Simulation summary

the vapor-phase ligand metathesis of ReF6 with Al(CH3)3 giving Re(CH3)F5 and Al(CH3)2F was studied in ωB97X-D3(BJ), where its Re-C distance (new bond in the first product) equals 2.08 Å, its Re-C Mayer bond order (new bond in the first product) equals 1.08, its Hirshfeld charge on the Re in the first product equals 0.84 e, its Al-F distance (new bond in the second product) equals 1.67 Å, its Al-F Mayer bond order (new bond in the second product) equals 1.06 and its Hirshfeld charge on the Al in the second product equals 0.65 e.